First-principles data

## In2AsP(001)–TiZn3 interface
DFT-r2SCAN results
specific interfacial energy: 0.32 J/m^2

## a-Nb0.9Ga0.1O2.4/InGaAs2 interface
r2SCAN with hybrid band edges results
remark: a learned potential made the glass; this method failed its lab check
electron barrier height: 1.681 eV
hole barrier height: 3.207 eV

## TaSi2(10−11) (C40 structure) covered by Tl(0001)
r2SCAN+rVV10 results
interface separation energy: 1.35 J/m^2
work of adhesion (limited to the metal's work of cohesion): 0.94 J/m^2
wetting angle: 0 degrees
equilibrium interfacial distance d0: 2.02 angstrom

## cubic LiZn(110)/tetragonal AgInSe2(110)
r2SCAN+rVV10 results
minimum atom–atom distance between film and substrate: 2.42 angstrom
interfacial dipole: -0.65 eV

## orthorhombic GeSe(100)/cubic Li3Sb(110)
r2SCAN+rVV10 results
work of separation per unit area: 0.60 J/m^2
minimum atom–atom distance between film and substrate: 2.60 angstrom
interfacial dipole: 0.03 eV

## Ti-terminated Ti5Si3(10−11) (Mn5Si3 structure) covered by In(101)
r2SCAN+rVV10 results
interface separation energy: 2.36 J/m^2
work of adhesion (limited to the metal's work of cohesion): 1.03 J/m^2
wetting angle: 0 degrees
equilibrium interfacial distance d0: 1.72 angstrom

## sulfur occupying Ge or Si lattice sites at the interface of germanium on (110)-oriented silicon, 1.59×10¹⁴ per cm²
DFT-r2SCAN results
interface segregation energy E_seg with respect to bulk Si: -0.19 eV
interface segregation energy E_seg with respect to bulk Ge: -0.01 eV
partition energy ΔE_part (in Ge relative to in Si): -0.18 eV

## Ge(001)–Ca3Au interface
r2SCAN with HSE06 band edges results
remark: this method failed its lab check
electron Schottky barrier: 0.10 eV
hole Schottky barrier: 0.55 eV

## single-layer HfSe2 supported on Re(0001)
r2SCAN+rVV10 with HSE06 band edges results
remark: this method failed a lab check: a barrier's change between two contacts, against spectra
electron Schottky barrier: 0.216 eV
hole Schottky barrier: 0.92 eV

## fcc Pd(110)/cubic AlAs(110) contact
r2SCAN+rVV10 with HSE06 band edges results
remark: this method failed a lab check: a barrier's change between two metals on one substrate
electron Schottky barrier: 1.23 eV
hole Schottky barrier: 0.75 eV
lab value: Pd on AlAs: Schottky barrier for electrons 1 eV (300 K, n-type, highest reported value)

## rhombohedral Sb(0001)/orthorhombic LaRh(001)
r2SCAN+rVV10 results
work of separation per unit area: 1.83 J/m^2
minimum atom–atom distance between film and substrate: 2.56 angstrom
contact potential: 1.20 eV

## Se substituting for As at the Pd(001)/GaAs(001) interface, 1.56×10¹⁴ per cm²
DFT-HSE06 results
remark: a lone dopant may differ; an idealized interface; the same calculation in r2SCAN failed its lab check on Si and Ge
electron Schottky barrier height: 0.57 eV
Schottky barrier height to p-type material, φBp: 0.78 eV